Relaxed structures from a DFT study of Co on Zn's site in MgZnSe2 (P-4m2)

They can include metastable forms and reference structures, such as a clean host or a free molecule. Learned potentials proposed many of the starting structures, and made any amorphous part.

A periodic cell (CoMg12Se24Zn11, charge +2, net moment 5 μB), relaxed in HSE06:
48
Lattice="-4.0806 -8.1612 -5.8158 4.0806 -8.1612 5.8158 -8.1612 4.0806 5.8158" pbc="T T T"
Zn -6.135 -6.119 -2.869
Co -2.052 -6.115 -2.9
Se -2.071 -8.123 -1.579
Se -2.015 -4.116 -1.578
Se -2.024 -12.24 -1.51
Se -6.133 -8.173 -1.52
Se -6.116 -4.062 -1.503
Mg -4.07 -12.233 -0.022
Mg -4.101 -8.155 -0.012
Mg -0.013 -8.144 0.006
Mg -8.179 -4.072 -0.001
Mg -4.07 -4.109 -0.014
Se -4.074 -10.193 1.539
Se -0.01 -10.203 1.516
Se -8.166 -6.105 1.518
Se -0.003 -6.128 1.538
Se -4.096 -2.062 1.529
Se -0.02 -2.048 1.517
Se 0.045 -14.301 1.57
Se -4.079 -6.132 1.557
Se -8.217 -2.012 1.575
Zn -6.134 -10.195 2.877
Zn -2.03 -10.187 2.899
Zn -10.216 -6.165 2.864
Zn -6.14 -6.12 2.899
Zn -2.025 -6.123 2.916
Zn 2.041 -6.123 2.914
Zn -2.047 -2.057 2.9
Zn -6.106 -2.038 2.941
Se -6.111 -12.229 4.28
Se -6.116 -8.166 4.285
Se -2.037 -8.166 4.322
Se 2.049 -8.17 4.303
Se -6.145 -4.087 4.292
Se -2.047 -4.082 4.311
Se -6.123 0.011 4.286
Mg -8.142 -8.153 5.816
Mg 0.019 -8.165 5.809
Mg -4.091 -8.137 5.806
Mg -4.097 -4.073 5.814
Mg -8.143 -0.019 5.833
Mg -4.092 0.003 5.817
Mg -8.145 4.057 5.802
Se -4.063 -6.113 7.335
Se 0.027 -6.113 7.349
Se -4.089 -2.034 7.335
Zn -6.116 -6.071 8.672
Zn -2.025 -6.112 8.709

A periodic cell (CoMg12Se24Zn11, charge +1, net moment 4 μB), relaxed in HSE06:
48
Lattice="-4.0806 -8.1612 -5.8158 4.0806 -8.1612 5.8158 -8.1612 4.0806 5.8158" pbc="T T T"
Zn -6.16 -6.114 -2.853
Co -2.044 -6.117 -2.91
Se -2.046 -8.124 -1.607
Se -2.048 -4.115 -1.598
Se -2.033 -12.241 -1.514
Se -6.125 -8.172 -1.523
Se -6.128 -4.057 -1.503
Mg -4.1 -8.146 -0.001
Mg -12.218 -4.094 -0.012
Mg -8.179 -4.093 0.002
Mg -4.097 -4.099 0.013
Se -4.066 -10.19 1.501
Se -0.013 -10.192 1.508
Se -8.153 -6.121 1.517
Se -4.072 -6.126 1.525
Se -0.012 -6.125 1.527
Se -4.093 -2.049 1.509
Se -0.025 -2.05 1.503
Se 0.037 -14.277 1.595
Se -8.207 -2.036 1.6
Zn -6.114 -10.195 2.88
Zn -2.048 -10.187 2.908
Zn -10.208 -6.169 2.85
Zn -6.115 -6.13 2.907
Zn -2.045 -6.126 2.93
Zn -2.059 -2.054 2.911
Zn -6.084 -2.045 2.957
Se -6.112 -12.225 4.287
Se -6.117 -8.171 4.29
Se -2.05 -8.17 4.319
Se 2.048 -8.16 4.309
Se -6.123 -4.094 4.298
Se -2.046 -4.083 4.299
Se -6.12 0.009 4.297
Mg -0.001 -8.156 5.823
Mg -8.143 -8.142 5.803
Mg -4.099 -8.137 5.815
Mg -8.149 -4.062 5.814
Mg -4.08 -4.078 5.819
Mg -0.004 -4.076 5.811
Mg -8.147 -0.023 5.816
Mg -4.081 -0.006 5.82
Se -4.064 -6.117 7.341
Se 0.019 -6.112 7.337
Se -4.084 -2.041 7.335
Zn -6.117 -6.072 8.675
Zn -2.021 -6.111 8.726
Zn -6.118 -2.04 8.718

A periodic cell (CoMg12Se24Zn11, net moment 3 μB), relaxed in HSE06:
48
Lattice="-4.0806 -8.1612 -5.8158 4.0806 -8.1612 5.8158 -8.1612 4.0806 5.8158" pbc="T T T"
Mg -4.079 -8.158 -5.813
Zn -6.12 -6.119 -2.91
Co -2.041 -6.12 -2.907
Se -2.038 -12.24 -1.52
Se -6.123 -8.163 -1.524
Se -2.043 -8.153 -1.531
Se -6.124 -4.078 -1.519
Se -2.042 -4.087 -1.53
Mg 0.001 -12.241 0.003
Mg -4.08 -8.161 -0.005
Mg -0.005 -8.16 -0.005
Mg -8.162 -4.077 0.005
Mg -4.08 -4.081 -0.005
Mg -0.005 -4.081 -0.004
Se 0.008 -14.28 1.527
Se -4.081 -10.199 1.518
Se 0 -10.198 1.517
Se -8.161 -6.121 1.52
Se -4.081 -6.121 1.516
Se 0 -6.121 1.517
Se -8.17 -2.039 1.529
Se -4.085 -2.041 1.517
Se -0.001 -2.041 1.516
Zn -6.12 -10.2 2.91
Zn -2.04 -10.199 2.907
Zn 2.04 -10.198 2.908
Zn -10.202 -6.121 2.905
Zn -6.119 -6.121 2.908
Zn -2.041 -6.122 2.906
Zn 2.039 -6.12 2.908
Zn -6.122 -2.04 2.908
Zn -2.042 -2.041 2.904
Se -6.121 -12.24 4.298
Se -6.121 -8.159 4.298
Se -2.045 -8.161 4.298
Se 2.043 -8.16 4.298
Se -6.123 -4.081 4.297
Se -2.042 -4.081 4.294
Se -6.123 0.001 4.297
Mg -4.082 -8.16 5.822
Mg 0 -8.161 5.815
Mg -4.082 -4.08 5.817
Mg 0.001 -4.078 5.814
Mg -4.082 0 5.817
Se -4.079 -6.118 7.339
Se 0 -6.119 7.334
Se -4.081 -2.039 7.338
Zn -2.037 -6.119 8.727

A periodic cell (CoMg12Se24Zn11, charge -1, net moment 2 μB), relaxed in HSE06:
48
Lattice="-4.0806 -8.1612 -5.8158 4.0806 -8.1612 5.8158 -8.1612 4.0806 5.8158" pbc="T T T"
Mg -4.102 -8.122 -5.768
Zn -2.041 -10.161 -2.854
Zn -6.109 -6.123 -2.95
Se -2.038 -12.246 -1.516
Se -6.133 -8.158 -1.516
Se -2.062 -8.13 -1.536
Se -6.134 -4.09 -1.533
Se -2.064 -4.112 -1.54
Mg -0.015 -12.28 0.048
Mg -4.077 -12.24 0.004
Mg -8.167 -8.157 0.008
Mg -4.061 -8.159 -0.028
Mg -0.051 -8.166 -0.034
Mg -8.153 -4.073 0.011
Mg -4.065 -4.081 -0.035
Mg -0.054 -4.069 -0.037
Se -4.098 -10.196 1.525
Se 0.001 -10.192 1.515
Se -8.165 -6.123 1.532
Se -4.088 -6.118 1.514
Se 0.005 -6.116 1.496
Se -8.076 -2.039 1.478
Se -4.05 -2.045 1.514
Se 0.022 -2.047 1.518
Se 0.007 -14.283 1.562
Co -10.105 -2.042 2.822
Zn -6.122 -10.203 2.936
Zn -2.036 -10.208 2.901
Zn -6.121 -6.118 2.915
Zn -2.033 -6.114 2.883
Zn 2.028 -6.121 2.912
Zn -6.098 -2.039 2.886
Zn -2.012 -2.03 2.899
Zn 2.02 -10.24 2.961
Se -6.138 -12.247 4.319
Se -6.132 -8.155 4.316
Se 2.037 -8.155 4.3
Se -2.04 -8.149 4.28
Se -6.123 -4.075 4.304
Se -2.04 -4.079 4.295
Se -6.128 -0.005 4.308
Mg -4.07 -8.167 5.826
Mg -0.005 -8.16 5.816
Mg -4.084 -4.084 5.823
Se -4.103 -6.117 7.345
Se -0.036 -6.119 7.339
Se -4.08 -2.041 7.346
Zn -2.068 -6.122 8.739

A periodic cell (CoMg12Se24Zn11, charge +3), relaxed in HSE06 with forces of up to 0.11 eV/Å left:
48
Lattice="-4.0806 -8.1612 -5.8158 4.0806 -8.1612 5.8158 -8.1612 4.0806 5.8158" pbc="T T T"
Co -2.052 -6.106 -2.919
Zn -6.217 -6.089 -2.778
Se -2.075 -7.996 -1.757
Se -2.041 -4.213 -1.749
Se -6.127 -8.179 -1.564
Se -2.03 -12.216 -1.505
Se -6.121 -4.016 -1.51
Mg -8.157 -8.165 0.005
Mg -4.155 -8.118 0.008
Mg -8.185 -4.108 -0.014
Mg -4.121 -4.131 0.013
Se -4.055 -10.164 1.475
Se -0.031 -10.172 1.504
Se -8.142 -6.103 1.52
Se -4.061 -6.125 1.523
Se -0.026 -6.117 1.542
Se -4.119 -2.061 1.472
Se -0.064 -2.049 1.479
Se 0.153 -14.258 1.704
Se -8.336 -2.027 1.726
Zn -10.222 -6.244 2.747
Zn -6.102 -10.177 2.851
Zn -2.073 -10.143 2.905
Zn -6.095 -6.145 2.904
Zn -2.094 -2.08 2.902
Zn -2.057 -6.127 2.953
Zn -6.004 -2.051 3.03
Se -6.087 -12.198 4.27
Se -6.112 -8.175 4.283
Se -2.058 -8.168 4.34
Se 2.06 -8.155 4.322
Se -6.151 -4.108 4.289
Se -2.063 -4.08 4.293
Se -6.116 0.031 4.263
Mg -8.117 -8.086 5.776
Mg -4.116 -8.09 5.796
Mg -0.005 -8.147 5.817
Mg -4.087 -4.059 5.815
Mg -8.147 -4.023 5.817
Mg -0.022 -4.042 5.795
Mg -8.111 -0.051 5.811
Mg -8.095 4.046 5.772
Se 0.072 -6.089 7.306
Se -4.086 -2.029 7.336
Se -4.027 -6.11 7.351
Zn -6.106 -5.97 8.577
Zn -1.964 -6.077 8.713
Zn -6.114 -2.027 8.699

A periodic cell (CoMg12Se24Zn11, charge +3), relaxed in HSE06:
48
Lattice="-4.0806 -8.1612 -5.8158 4.0806 -8.1612 5.8158 -8.1612 4.0806 5.8158" pbc="T T T"
Zn -6.122 -6.097 -2.895
Se -6.136 -8.158 -1.555
Se -2.082 -8.14 -1.576
Se -2.046 -4.081 -1.571
Se -2.037 -12.229 -1.528
Se -6.111 -4.057 -1.531
Mg -4.082 -12.215 -0.021
Mg -4.103 -8.151 -0.015
Mg -0.02 -8.137 -0.026
Mg -8.15 -4.073 -0.008
Mg -4.077 -4.082 -0.016
Se 0.013 -14.268 1.537
Se -4.086 -10.184 1.537
Se -0.017 -10.179 1.519
Se -8.154 -6.118 1.529
Se -4.079 -6.12 1.533
Se -0.011 -6.113 1.52
Se -8.179 -2.024 1.547
Se -4.086 -2.039 1.519
Se -0.013 -2.037 1.508
Zn -6.127 -10.187 2.9
Zn -2.048 -10.168 2.897
Zn -10.212 -6.14 2.857
Zn -6.117 -6.124 2.897
Zn -2.04 -6.114 2.892
Co -10.201 -2.027 2.89
Zn -6.097 -2.036 2.915
Zn -2.037 -2.046 2.889
Se -6.1 -12.225 4.292
Se -6.104 -8.153 4.297
Se -2.027 -8.144 4.3
Se 2.052 -8.148 4.294
Se -6.139 -4.079 4.277
Se -2.048 -4.074 4.283
Se -6.125 0.012 4.268
Mg -8.144 -12.237 5.794
Mg -8.146 -8.13 5.794
Mg -4.064 -8.135 5.806
Mg 0.011 -8.144 5.804
Mg -4.084 -4.062 5.801
Mg -8.164 -0.004 5.793
Mg -4.085 -0.003 5.811
Se 0.015 -6.095 7.342
Se -4.071 -6.1 7.353
Se -4.085 -2.035 7.356
Zn -6.132 -6.075 8.68
Zn -2.025 -6.096 8.723
Zn -6.138 -2.031 8.695

A periodic cell (CoMg12Se24Zn11, charge -3), relaxed in HSE06:
48
Lattice="-4.0806 -8.1612 -5.8158 4.0806 -8.1612 5.8158 -8.1612 4.0806 5.8158" pbc="T T T"
Mg -4.069 -8.133 -5.77
Zn -2.042 -10.247 -2.908
Zn -6.073 -6.114 -2.925
Co -2.164 -6.127 -2.738
Se -2.065 -8.213 -1.582
Se -2.067 -4.034 -1.59
Se -2.03 -12.281 -1.486
Se -6.148 -8.171 -1.545
Se -6.177 -4.071 -1.528
Mg -4.071 -8.115 -0.079
Mg -4.079 -4.117 -0.091
Mg 0.018 -12.271 0.056
Mg -8.172 -4.01 0.064
Se 0.007 -6.114 1.45
Se -4.107 -2.072 1.447
Se -4.096 -10.164 1.463
Se -0.003 -10.171 1.51
Se -8.164 -6.135 1.494
Se -4.082 -6.114 1.502
Se -0.004 -2.067 1.5
Se 0.041 -14.286 1.555
Se -8.329 -2.049 1.636
Zn -6.182 -2.052 2.801
Zn -6.096 -10.189 2.917
Zn -2.064 -10.189 2.898
Zn 2.04 -10.152 2.922
Zn -6.127 -6.116 2.899
Zn -2.024 -6.129 2.88
Zn -2.068 -2.053 2.868
Se -6.117 -12.24 4.308
Se -6.11 -8.151 4.318
Se -2.071 -8.152 4.308
Se 2.044 -8.109 4.318
Se -6.115 -4.063 4.281
Se -2.038 -4.091 4.29
Se -6.123 -0.028 4.266
Mg -8.208 -4.096 5.743
Mg -8.21 0.025 5.734
Mg -0.022 -8.153 5.808
Mg -4.08 -4.07 5.799
Mg -0.011 -4.089 5.822
Mg -4.092 -0.005 5.794
Mg -4.085 -8.241 5.886
Se -4.081 -6.109 7.312
Se -0.011 -6.123 7.347
Se -4.072 -2.034 7.335
Zn -2.062 -6.123 8.744
Zn -6.138 -2.029 8.69

A periodic cell (CoMg12Se24Zn11, charge -3, net moment 2 μB), relaxed in HSE06:
48
Lattice="-4.0806 -8.1612 -5.8158 4.0806 -8.1612 5.8158 -8.1612 4.0806 5.8158" pbc="T T T"
Mg -4.071 -8.131 -5.78
Zn -2.058 -10.249 -2.918
Zn -6.087 -6.113 -2.941
Co -2.094 -6.126 -2.74
Se -2.034 -12.273 -1.492
Se -6.152 -8.16 -1.54
Se -2.063 -8.242 -1.528
Se -6.173 -4.078 -1.521
Se -2.068 -4.003 -1.535
Mg -4.102 -4.082 -0.059
Mg 0.017 -12.265 0.04
Mg -4.095 -8.16 -0.05
Mg -8.18 -4.048 0.043
Se 0.041 -14.279 1.538
Se -4.087 -10.189 1.485
Se -0.005 -10.171 1.495
Se -8.178 -6.146 1.499
Se -4.081 -6.12 1.47
Se -0.004 -6.119 1.467
Se -0.021 -2.066 1.488
Se -8.271 -2.046 1.546
Se -4.118 -2.049 1.472
Zn -6.19 -2.052 2.828
Zn -6.101 -10.19 2.918
Zn -2.052 -10.193 2.906
Zn 2.033 -10.151 2.906
Zn -6.121 -6.122 2.888
Zn -2.04 -6.132 2.888
Zn -2.073 -2.048 2.885
Se -6.125 -12.239 4.307
Se -2.07 -8.159 4.318
Se -6.116 -8.15 4.313
Se 2.041 -8.122 4.317
Se -6.109 -4.075 4.28
Se -2.046 -4.087 4.294
Se -6.118 -0.017 4.269
Mg -0.022 -8.154 5.804
Mg -8.179 -4.085 5.757
Mg -4.084 -4.065 5.802
Mg -0.015 -4.079 5.812
Mg -8.184 0.007 5.751
Mg -4.096 -0.009 5.796
Mg -4.094 -8.202 5.865
Se -4.086 -6.096 7.316
Se -0.012 -6.117 7.315
Se -4.071 -2.034 7.329
Zn -2.051 -6.116 8.733
Zn -6.133 -2.032 8.685

A periodic cell (CoMg12Se24Zn11, charge -3, net moment 2 μB), relaxed in HSE06 with forces of up to 0.10 eV/Å left:
48
Lattice="-4.0806 -8.1612 -5.8158 4.0806 -8.1612 5.8158 -8.1612 4.0806 5.8158" pbc="T T T"
Mg -4.071 -8.151 -5.791
Zn -2.044 -10.144 -2.854
Zn -6.149 -6.117 -2.913
Se -2.032 -12.236 -1.506
Se -6.138 -8.153 -1.502
Se -2.021 -8.109 -1.525
Se -6.14 -4.088 -1.502
Se -2.016 -4.127 -1.528
Mg -4.047 -4.092 -0.051
Mg 0.009 -12.244 0.024
Mg -8.173 -8.154 0.012
Mg -4.049 -8.155 -0.046
Mg -8.162 -4.058 0.038
Se -0.073 -14.278 1.495
Se -4.069 -10.187 1.493
Se 0.02 -10.185 1.517
Se -8.186 -6.123 1.529
Se -4.094 -6.123 1.486
Se 0.003 -6.117 1.512
Se -4.043 -2.056 1.484
Se 0.018 -2.05 1.519
Se -8.133 -2.045 1.538
Co -10.241 -2.039 2.778
Zn -6.103 -10.199 2.915
Zn -2.032 -10.207 2.913
Zn -6.124 -6.121 2.912
Zn -2.056 -6.125 2.899
Zn 2.035 -6.118 2.903
Zn -6.097 -2.046 2.875
Zn -2.024 -2.034 2.92
Zn 2.035 -10.252 2.961
Se -6.113 -12.238 4.318
Se -6.113 -8.161 4.319
Se -2.06 -8.159 4.316
Se 2.05 -8.162 4.311
Se -6.106 -4.074 4.298
Se -2.056 -4.083 4.314
Se -6.106 -0.012 4.295
Mg -0.008 -8.165 5.806
Mg -8.166 -4.074 5.791
Mg -4.093 -4.081 5.831
Mg -0.006 -4.071 5.809
Mg -8.164 -0.001 5.791
Mg -4.085 -8.191 5.859
Se -4.103 -6.118 7.343
Se -0.03 -6.117 7.311
Se -4.084 -2.035 7.339
Zn -2.059 -6.121 8.742

A periodic cell (CoMg12Se24Zn11, charge +3), relaxed in DD-RSH-CAM:
48
Lattice="-4.0806 -8.1612 -5.8158 4.0806 -8.1612 5.8158 -8.1612 4.0806 5.8158" pbc="T T T"
Co -2.066 -6.103 -2.937
Zn -6.206 -6.096 -2.823
Se -2.059 -8.106 -1.69
Se -2.049 -4.103 -1.696
Se -2.033 -12.232 -1.515
Se -6.129 -8.181 -1.545
Se -6.152 -4.035 -1.491
Mg -8.138 -8.165 -0.003
Mg -4.092 -8.147 -0.044
Mg -12.22 -4.051 0.019
Mg -8.174 -4.06 0.047
Mg -4.079 -4.112 -0.038
Se -4.072 -10.176 1.475
Se -0.035 -10.144 1.479
Se -8.137 -6.121 1.516
Se -4.064 -6.131 1.485
Se -0.021 -6.106 1.487
Se -4.075 -2.068 1.463
Se -0.025 -2.059 1.452
Se 0.012 -14.244 1.629
Se -8.208 -2.014 1.674
Zn -10.218 -6.194 2.815
Zn -6.099 -10.186 2.889
Zn -2.061 -10.173 2.911
Zn -6.088 -6.136 2.904
Zn -2.049 -6.136 2.926
Zn 2.024 -6.103 2.892
Zn -2.047 -2.06 2.884
Zn -6.02 -2.045 2.958
Se -6.105 -12.206 4.318
Se -6.112 -8.165 4.318
Se -2.064 -8.165 4.328
Se 2.052 -8.132 4.319
Se -6.111 -4.093 4.302
Se -2.038 -4.082 4.278
Se -6.095 0.018 4.295
Mg -8.166 -0.013 5.749
Mg -0.006 -8.156 5.824
Mg -8.151 -8.121 5.827
Mg -4.06 -4.066 5.806
Mg -0.01 -4.069 5.809
Mg -8.183 -4.034 5.758
Mg -4.09 -8.139 5.855
Se -4.052 -6.087 7.342
Se 0.009 -6.107 7.313
Se -4.081 -2.032 7.341
Zn -6.132 -5.999 8.636
Zn -2.005 -6.088 8.733

A periodic cell (CoMg12Se24Zn11, charge +3), relaxed in DD-RSH-CAM:
48
Lattice="-4.0806 -8.1612 -5.8158 4.0806 -8.1612 5.8158 -8.1612 4.0806 5.8158" pbc="T T T"
Zn -6.114 -6.102 -2.913
Se -2.036 -12.233 -1.513
Se -6.148 -8.154 -1.528
Se -2.08 -8.163 -1.528
Se -6.11 -4.071 -1.515
Se -2.047 -4.053 -1.526
Mg -4.076 -12.219 -0.018
Mg -4.11 -8.157 -0.01
Mg -0.017 -8.142 -0.021
Mg -8.144 -4.073 -0.015
Mg -4.081 -4.073 -0.018
Se -0.014 -14.271 1.501
Se -4.093 -10.196 1.531
Se -0.017 -10.185 1.507
Se -8.153 -6.123 1.513
Se -4.079 -6.121 1.518
Se -0.011 -6.109 1.502
Se -8.151 -2.028 1.508
Se -4.075 -2.039 1.516
Se 0.001 -2.033 1.509
Zn -6.134 -10.189 2.9
Zn -2.046 -10.183 2.894
Zn -10.199 -6.122 2.867
Zn -6.12 -6.118 2.889
Zn -2.04 -6.109 2.882
Co -10.193 -2.02 2.89
Zn -6.1 -2.03 2.904
Zn -2.026 -2.033 2.892
Se -6.104 -12.233 4.313
Se -6.101 -8.153 4.312
Se -2.017 -8.148 4.305
Se 2.048 -8.147 4.304
Se -6.143 -4.077 4.291
Se -2.047 -4.073 4.299
Se -6.129 0.011 4.29
Mg -8.151 -12.231 5.794
Mg -8.139 -8.131 5.796
Mg -4.05 -8.135 5.799
Mg 0.014 -8.145 5.806
Mg -4.087 -4.063 5.791
Mg -8.167 0.018 5.795
Mg -4.093 0.002 5.805
Se -4.082 -6.1 7.331
Se -0.004 -6.103 7.33
Se -4.09 -2.042 7.341
Zn -6.131 -6.082 8.681
Zn -2.035 -6.099 8.718
Zn -6.142 -2.025 8.687

A periodic cell (CoMg12Se24Zn11, charge +2, net moment 5 μB), relaxed in DD-RSH-CAM:
48
Lattice="-4.0806 -8.1612 -5.8158 4.0806 -8.1612 5.8158 -8.1612 4.0806 5.8158" pbc="T T T"
Zn -6.135 -6.128 -2.895
Co -2.05 -6.12 -2.903
Se -2.031 -12.242 -1.501
Se -6.133 -8.167 -1.499
Se -2.055 -8.185 -1.504
Se -6.106 -4.079 -1.5
Se -2.033 -4.056 -1.515
Mg -4.073 -12.237 -0.015
Mg -4.101 -8.173 0.006
Mg -0.003 -8.149 0.021
Mg -8.171 -4.071 -0.023
Mg -4.076 -4.101 0.002
Mg 0.01 -4.08 0.018
Se -0.013 -14.284 1.514
Se -4.079 -10.21 1.537
Se -0.003 -10.218 1.509
Se -8.169 -6.094 1.511
Se -4.083 -6.134 1.539
Se 0 -6.118 1.521
Se -4.084 -2.052 1.526
Se -8.156 -2.033 1.524
Se -0.014 -2.031 1.512
Zn -6.136 -10.2 2.889
Zn -2.028 -10.197 2.899
Zn -10.219 -6.159 2.867
Zn -6.138 -6.113 2.901
Zn -2.028 -6.119 2.905
Zn 2.039 -6.123 2.905
Zn -2.041 -2.051 2.905
Zn -6.105 -2.027 2.928
Se -6.119 -12.237 4.296
Se -6.109 -8.161 4.298
Se -2.025 -8.163 4.319
Se 2.042 -8.166 4.307
Se -6.146 -4.077 4.308
Se -2.045 -4.083 4.325
Se -6.126 0.013 4.306
Mg -8.14 -8.155 5.8
Mg -4.072 -8.152 5.793
Mg 0.016 -8.171 5.81
Mg -4.096 -4.069 5.808
Mg -4.095 0.011 5.82
Se -4.069 -6.12 7.315
Se 0.01 -6.12 7.331
Se -4.089 -2.032 7.324
Zn -6.113 -6.078 8.676
Zn -2.034 -6.115 8.71
Mg -4.078 -4.089 11.614

A periodic cell (CoMg12Se24Zn11, charge +1, net moment 4 μB), relaxed in DD-RSH-CAM:
48
Lattice="-4.0806 -8.1612 -5.8158 4.0806 -8.1612 5.8158 -8.1612 4.0806 5.8158" pbc="T T T"
Zn -6.186 -6.115 -2.855
Co -2.045 -6.114 -2.913
Se -2.047 -8.177 -1.565
Se -2.049 -4.062 -1.553
Se -2.036 -12.252 -1.494
Se -6.133 -8.171 -1.509
Se -6.134 -4.058 -1.49
Mg -4.114 -8.149 0
Mg -8.177 -4.11 0.003
Mg -4.107 -4.094 0.014
Se -4.064 -10.192 1.488
Se -0.012 -10.185 1.494
Se -8.152 -6.131 1.506
Se -4.071 -6.126 1.508
Se -0.014 -6.124 1.51
Se -0.024 -2.056 1.492
Se -4.077 -2.045 1.489
Se -0.021 -14.28 1.551
Se -8.15 -2.038 1.555
Zn -6.115 -10.195 2.88
Zn -2.046 -10.189 2.908
Zn -10.208 -6.193 2.851
Zn -6.115 -6.131 2.907
Zn -2.045 -6.125 2.931
Zn -2.054 -2.053 2.914
Zn -6.058 -2.043 2.955
Se -6.114 -12.225 4.304
Se -6.118 -8.171 4.308
Se -2.048 -8.172 4.332
Se 2.047 -8.148 4.327
Se -6.113 -4.094 4.309
Se -2.044 -4.083 4.313
Se -6.113 0.009 4.311
Mg 0.001 -8.155 5.822
Mg -8.148 -8.132 5.803
Mg -4.094 -8.121 5.816
Mg -8.135 -4.063 5.813
Mg -4.076 -4.075 5.819
Mg -0.006 -4.077 5.811
Mg -8.137 -0.019 5.815
Mg -4.081 -0.009 5.822
Mg -8.144 4.054 5.804
Se -4.066 -6.107 7.328
Se 0.004 -6.112 7.316
Se -4.085 -2.041 7.322
Zn -6.117 -6.051 8.679
Zn -2.026 -6.112 8.727
Zn -6.12 -2.041 8.715

A periodic cell (CoMg12Se24Zn11, charge +1, net moment 2 μB), relaxed in DD-RSH-CAM:
48
Lattice="-4.0806 -8.1612 -5.8158 4.0806 -8.1612 5.8158 -8.1612 4.0806 5.8158" pbc="T T T"
Zn -6.156 -6.118 -2.891
Se -2.049 -12.231 -1.51
Se -6.123 -8.165 -1.516
Se -2.051 -8.168 -1.488
Se -6.122 -4.081 -1.513
Se -2.055 -4.076 -1.48
Mg -4.109 -8.159 0.01
Mg -8.156 -4.064 -0.008
Mg -4.111 -4.08 0.019
Se -0.024 -14.286 1.512
Se -4.079 -10.197 1.503
Se -0.018 -10.207 1.517
Se -8.15 -6.112 1.508
Se -4.076 -6.124 1.499
Se -0.007 -6.121 1.516
Se -8.148 -2.04 1.522
Se -4.072 -2.043 1.511
Se -0.008 -2.035 1.504
Zn -6.108 -10.201 2.906
Zn -2.065 -10.192 2.926
Zn -10.2 -6.136 2.857
Zn -6.105 -6.125 2.907
Zn -2.055 -6.123 2.918
Co -10.203 -2.031 2.876
Zn -6.095 -2.036 2.916
Zn -2.051 -2.048 2.913
Se -6.115 -12.235 4.313
Se -6.111 -8.163 4.312
Se -2.03 -8.154 4.306
Se 2.024 -8.164 4.311
Se -6.111 -4.084 4.31
Se -2.032 -4.082 4.301
Se -6.114 0.004 4.313
Mg -8.147 -8.162 5.797
Mg -4.066 -8.169 5.806
Mg -0.02 -8.163 5.838
Mg -8.145 -4.071 5.807
Mg -4.065 -4.079 5.81
Mg -0.018 -4.075 5.828
Mg -8.148 -0.007 5.807
Mg -4.073 -0.004 5.811
Se -4.079 -6.127 7.33
Se -0.007 -6.116 7.323
Se -4.074 -2.04 7.332
Zn -6.119 -6.106 8.692
Zn -2.032 -6.115 8.731
Zn -6.116 -2.042 8.703
Mg -4.071 -4.079 11.61

A periodic cell (CoMg12Se24Zn11, net moment 3 μB), relaxed in DD-RSH-CAM with forces of up to 0.11 eV/Å left:
48
Lattice="-4.0806 -8.1612 -5.8158 4.0806 -8.1612 5.8158 -8.1612 4.0806 5.8158" pbc="T T T"
Zn -6.131 -6.12 -2.91
Co -2.042 -6.12 -2.907
Se -2.043 -12.244 -1.506
Se -6.124 -8.163 -1.508
Se -2.043 -8.183 -1.492
Se -6.121 -4.078 -1.508
Se -2.042 -4.057 -1.491
Mg -0.004 -12.235 -0.005
Mg -4.087 -8.166 0.003
Mg 0.001 -8.164 0.003
Mg -8.158 -4.084 -0.003
Mg -4.086 -4.076 0.004
Mg 0.001 -4.077 0.004
Se -0.023 -14.28 1.488
Se -4.082 -10.204 1.507
Se 0 -10.201 1.505
Se -8.16 -6.122 1.505
Se -4.082 -6.121 1.503
Se 0 -6.12 1.504
Se -8.14 -2.038 1.49
Se -4.081 -2.037 1.504
Se -0.001 -2.038 1.504
Zn -6.121 -10.2 2.91
Zn -2.04 -10.199 2.907
Zn -10.202 -6.13 2.904
Zn -6.12 -6.121 2.908
Zn -2.041 -6.12 2.906
Zn 2.04 -6.12 2.906
Zn -6.113 -2.04 2.91
Zn -2.041 -2.042 2.906
Se -6.121 -12.241 4.312
Se -6.121 -8.158 4.312
Se -2.04 -8.159 4.309
Se 2.038 -8.156 4.311
Se -6.121 -4.082 4.313
Se -2.042 -4.081 4.309
Se -6.122 0.001 4.312
Mg -4.077 -8.153 5.814
Mg -0.001 -8.159 5.815
Mg 4.078 -8.164 5.811
Mg -4.08 -4.079 5.817
Mg -0.001 -4.079 5.814
Mg -4.081 -0.001 5.817
Se -4.079 -6.116 7.323
Se -0.005 -6.119 7.317
Se -4.081 -2.039 7.323
Zn -6.12 -6.109 8.723
Zn -2.038 -6.119 8.727

A periodic cell (CoMg12Se24Zn11, charge -1, net moment 2 μB), relaxed in DD-RSH-CAM:
48
Lattice="-4.0806 -8.1612 -5.8158 4.0806 -8.1612 5.8158 -8.1612 4.0806 5.8158" pbc="T T T"
Mg -4.105 -8.127 -5.775
Zn -2.041 -10.167 -2.856
Zn -6.111 -6.125 -2.947
Se -2.042 -12.248 -1.503
Se -6.134 -8.16 -1.5
Se -2.058 -8.152 -1.505
Se -6.131 -4.091 -1.521
Se -2.06 -4.09 -1.51
Mg -0.018 -12.275 0.041
Mg -4.078 -12.24 0.005
Mg -8.168 -8.158 0.008
Mg -4.063 -8.161 -0.023
Mg -0.046 -8.168 -0.028
Mg -8.151 -4.075 0.007
Mg -4.067 -4.079 -0.031
Mg -0.049 -4.067 -0.031
Se -0.013 -14.283 1.527
Se -4.099 -10.198 1.512
Se 0.002 -10.194 1.503
Se -8.165 -6.124 1.516
Se -4.09 -6.118 1.501
Se 0.006 -6.115 1.484
Se -8.066 -2.038 1.453
Se -4.049 -2.043 1.501
Se 0.022 -2.046 1.505
Co -10.111 -2.042 2.826
Zn -6.122 -10.202 2.937
Zn -2.037 -10.207 2.901
Zn -6.122 -6.117 2.916
Zn -2.033 -6.112 2.882
Zn 2.028 -6.121 2.91
Zn -6.098 -2.039 2.886
Zn -2.012 -2.03 2.901
Zn 2.021 -10.235 2.958
Se -6.137 -12.248 4.332
Se -6.13 -8.153 4.33
Se 2.034 -8.153 4.312
Se -2.037 -8.147 4.291
Se -6.122 -4.075 4.319
Se -2.04 -4.08 4.31
Se -6.127 -0.006 4.322
Mg -4.066 -8.166 5.822
Mg -0.005 -8.16 5.816
Mg -4.084 -4.083 5.822
Se -4.101 -6.116 7.329
Se -0.035 -6.119 7.325
Se -4.079 -2.041 7.331
Zn -2.068 -6.123 8.74
